Computed values

We ran r²SCAN on a neutral H interstitial defect (Hᵢ) in monoclinic In₆NAs₅ (space group Cm) (cell size N_atoms = 36) and found that its computed gap between filled and empty levels is 0.000 eV. We ran HSE on Zn substituting for Si in ZrPdSi (space group Pnma) (12.5% Zn) and found that its computed gap between filled and empty levels is 0.000 eV. When Ir substituting for vanadium (Ir_V) in monoclinic lanthanum orthovanadate (LaVO₄) (space group P2₁/c) (1/4 substitution) is calculated with r²SCAN, the computed gap between filled and empty levels is 1.404 eV. When a neutral F interstitial defect (Fᵢ) in monoclinic Nb₂AsP (space group Pc) (cell size N_atoms = 32) is calculated with r²SCAN, the computed gap between filled and empty levels is 0.000 eV. We ran LDA on monoclinic ZrSeTe (space group P2₁/m) and found that its computed gap between filled and empty levels is 0.000 eV. We ran DD-PBE0 on Ti substituting for Hg (Ti_Hg) in wurtz-stannite HgCu₂SiS₄ (1/4 substitution) and found that its computed gap between filled and empty levels is 0.663 eV, its net spin moment of the cell is 2 μB and its largest spin moment on one atom is 1.508 μB. We ran WC on Ge substituting for As (Ge_As) (site 1 of 2) in orthorhombic Ga₄As₃Bi (space group Amm2) (8.33% Ge doping) and found that its computed gap between filled and empty levels is 0.000 eV. When Se substituting for Br (Se_Br) in tetragonal CuCs₂BrCl₆ (space group I4/mmm) (1/4 substitution) is calculated with HSE (remark: doubtful), the computed gap between filled and empty levels is 0.000 eV. We ran LDA on Ge substituting for Sb (Ge_Sb) (site 1 of 2) in triclinic In₂AsSb (space group P1) (1/8 substitution) and found that its computed gap between filled and empty levels is 0.000 eV. When Bi substituting for Mo (Bi_Mo) in hexagonal MoWSSe₃ (space group P6̄m2) (1/6 substitution) is calculated with GFN1-xTB (tight binding) (remark: doubtful: it relaxed to a cell whose proportions differ from the given one's by over 8%), the computed gap between filled and empty levels is 0.000 eV. We ran HSE on a neutral Hg interstitial in Ag2HgBr2I2 (space group P2) (28-atom cell) and found that its computed gap between filled and empty levels is 1.736 eV. We ran HSE on Cl substituting for Se (Cl_Se) in orthorhombic SnHgCu₂S₂Se₂ (space group Fmm2) (25% Cl doping) and found that its computed gap between filled and empty levels is 0.029 eV, its net spin moment of the cell is 0.994 μB and its largest spin moment on one atom is 0.219 μB. We ran GFN1-xTB (tight binding) on the neutral Ge self-interstitial (Geᵢ) in orthorhombic SiGe (space group Amm2) (32-atom supercell at +1.5% (101̄0) epitaxial strain) and found that its computed gap between filled and empty levels is 0.000 eV. We ran DD-RSH-CAM on Mo substituting for Ta in K2TaNbO6 (space group Cm) (1 in 4) and found that its computed gap between filled and empty levels is 0.000 eV, its net spin moment of the cell is 1 μB and its largest spin moment on one atom is 0.478 μB. When Sc substituting for Te (Sc_Te) (next to 3 As) in trigonal Ge₂As₂Te₅ (space group P3̄m1) (1/20 substitution) is calculated with rev-vdW-DF2, the computed gap between filled and empty levels is 0.000 eV. We ran HSE on Br substituting for S (Br_S) (site 1 of 3) in monoclinic Pt₄S₄SeTe₃ (space group Cm) (1/12 substitution) and found that its computed gap between filled and empty levels is 0.000 eV. We ran HSE on Ru substituting for Ag (Ru_Ag) in delafossite silver aluminium oxide (space group R3̄m) (1/7 substitution) and found that its computed gap between filled and empty levels is 1.021 eV and its net spin moment of the cell is 3 μB. When La substituting for Hf (La_Hf) (site 2 of 2) in orthorhombic SnHfO₄ (space group Pmmm) (1/4 substitution) is calculated with HSE, the computed gap between filled and empty levels is 0.000 eV. We ran PBE0 on Lu substituting for Sr (Lu_Sr) in orthorhombic strontium dioxide (SrO₂) (space group Cmcm) (1/12 substitution) and found that its computed gap between filled and empty levels is 3.715 eV, its net spin moment of the cell is 1 μB and its largest spin moment on one atom is 0.498 μB. When a neutral Te vacancy (site 6 of 8) in SnGeTe2 (space group Cm) (48-atom cell) is calculated with N12, the computed gap between filled and empty levels is 0.081 eV. When a neutral Hg vacancy (site 3 of 4) in Mg2Hg4Se3Te3 (space group P1) (36-atom cell) is calculated with GGA-PBEsol, the computed gap between filled and empty levels is 0.000 eV. We ran GGA-PBEsol on As substituting for Sn (As_Sn) in tetragonal Si₃Ge₂Sn (space group I4̄m2) (11.1% As doping) and found that its computed gap between filled and empty levels is 0.000 eV. When Br substituting for S in 1T-TiS2 (space group P-3m1) (1 in 18) is calculated with LDA, the computed gap between filled and empty levels is 0.000 eV. When Ni substituting for Rh in arsenopyrite-type RhP2 (space group P21/c) (1 in 12) is calculated with SOGGA, the computed gap between filled and empty levels is 0.000 eV.